First-principles data

| compound | space group | system | functional | remark | result |
|---|---|---|---|---|---|
| In-Ga-Zn oxide (amorphous, 2:3:1 metal atomic ratio) | - | O atom (bonded to 1 In and 2 Ga; to 2 In and 2 Ga without the defect; 3.09 Å from the defect) at an O vacancy (charge 0; the missing O was bonded to 3 In; nearest metals In at 1.4 Å, In at 2.1 Å, In at 2.2 Å, Ga at 3.1 Å and Zn at 3.3 Å) | HSE06 on r²SCAN geometries | such values missed their lab check; a learned potential made the glass | quadrupole coupling C_Q of ¹⁷O 4.95 MHz |
| monoclinic HfO2 | P21/c | vacancy of Hf next to a vacancy of O, on the O site with 3 Hf neighbours at a mean 2.08 Å, net spin 0 μB at charge -2 and 1 μB at charge -3, in a metastable form at charge -3 | DFT-HSE06 | such barriers missed their lab check, and real ones can be far lower | classical capture barrier from the configuration-coordinate curves (electron capture at charge -2) 0.16 eV |
| neodymium-doped ZrO$_2$, monoclinic P21/c polymorph, 6.25% cation-site substitution, 1.56% of O sites vacant as compensation | - | clamped to the polar phase's (001) plane at -2% biaxial strain, in its own lowest orientation, one quasi-random Zr30Nd2O63 cell | r²SCAN+rVV10 | not checked against measurements | mean static permittivity (at fixed strain) 19.4; static permittivity normal to the film (at fixed strain, with its long axis along the film's normal and its twofold axis in the film's plane) 16.8; mean optical permittivity 4.89; lowest principal static permittivity (at fixed strain) 16.6; middle principal static permittivity (at fixed strain) 20.2; highest principal static permittivity (at fixed strain) 21.3 |
| CH$_2$CH$_2$I adsorbed on the Mo(110) surface with 2.3 preadsorbed Cp ligands per nm² | - | 1.75 nm² cell | RPBE//rev-vdW-DF2 | the same calculation in rev-vdW-DF2 missed its lab check on clean surfaces; an adsorbed state may be short-lived | formation energy (against CH4(g), HI(g) and H2(g)) 2.05 eV |